Q: What does DFT-r2SCAN give for tetragonal PdTi2Si2 (P4/mbm)?
A: The formation energy is -0.81 eV per atom.

Task: estimate the MACE-MPA-0 (machine-learned potential) result for triclinic Mg4As3P5 (P1).
Answer: formation energy -0.31 eV per atom

Task: estimate the LAK result for monoclinic SnTiZrPb3O9 (Cm).
Answer: formation energy -2.40 eV per atom

Q: What does DFT-PBEsol give for tetragonal silver zinc tin sulfide (Ag2ZnSnS4) (I-42m)?
A: The formation energy is -0.38 eV per atom.

Q: What does MACE-MPA-0+D3(BJ) (machine-learned potential) give for monoclinic Ir2Sb2TeS (P21)?
A: The formation energy is -0.48 eV per atom.

Task: estimate the DFT-PBEsol result for tetragonal ZnPd4Pt4 (I4/mmm).
Answer: formation energy -0.16 eV per atom

Task: estimate the DFT-r2SCAN result for tetragonal Ru6Mn2Nb3Ta (I4mm).
Answer: formation energy -0.36 eV per atom

Task: estimate the PET-MAD-S 1.6 (machine-learned potential) result for orthorhombic Zn2MgSrF8 (Cmmm).
Answer: formation energy -3.26 eV per atom

Task: estimate the PET-MAD-S 1.6 (machine-learned potential) result for tetragonal Zn2Ca3Sr (P4mm).
Answer: formation energy -0.15 eV per atom

Q: What does revTPSS give for Al5Sb3Se3 (Pmm2)?
A: The formation energy is -0.40 eV per atom.

Q: What does DFT (LDA) give for tetragonal Ti2ZrC3 (I4/mmm) (remark: doubtful: it includes the strain energy of another functional's geometry)?
A: The formation energy is -0.82 eV per atom.

Task: estimate the optB88-vdW result for Cs2PbO2 (P-1) (remark: doubtful: it includes the strain energy of another functional's geometry).
Answer: formation energy -1.53 eV per atom

Task: estimate the WC result for orthorhombic cadmium metavanadate (CdV2O6) (Amm2) (remark: doubtful: it includes the strain energy of another functional's geometry).
Answer: formation energy -1.99 eV per atom

Task: estimate the r2SCAN+rVV10 result for monoclinic InPdBa (C2/m).
Answer: formation energy -0.68 eV per atom

Q: What does DFT-HSE06 give for tetragonal AuPt2 (I4/mmm) (remark: doubtful: it includes the strain energy of another functional's geometry)?
A: The formation energy is 0.04 eV per atom.

Q: What does DFT-HSE06 give for trigonal Ti6NO (P-31c) (remark: doubtful: it includes the strain energy of another functional's geometry)?
A: The formation energy is -1.28 eV per atom.

Q: What does DFT-HSE06 give for ScAgHfS4 (Imma)?
A: The formation energy is -1.59 eV per atom.

Task: estimate the r2SCAN+rVV10 result for orthorhombic BiAl2SbO8 (Cmmm) (remark: doubtful: it includes the strain energy of another functional's geometry).
Answer: formation energy -2.20 eV per atom

Q: What does DFT-r2SCAN give for Pd2AgSb (Fm-3m)?
A: The formation energy is -0.30 eV per atom.

Task: estimate the r2SCAN+rVV10 result for trigonal Pb2BaS3 (P-3m1).
Answer: formation energy -1.31 eV per atom

Task: estimate the WC result for trigonal Zn5CdSe4S2 (P31m) (remark: doubtful: it includes the strain energy of another functional's geometry).
Answer: formation energy -0.68 eV per atom

Task: estimate the rSCAN result for orthorhombic BiCuSF2 (Cmcm) (remark: doubtful: it includes the strain energy of another functional's geometry).
Answer: formation energy -1.47 eV per atom

Task: estimate the SG4 result for ZrPtGa (P-62m) (remark: doubtful: it includes the strain energy of another functional's geometry).
Answer: formation energy -1.01 eV per atom

Task: estimate the DFT-PBEsol result for orthorhombic Fe2CsSbP (Cmcm).
Answer: formation energy -0.26 eV per atom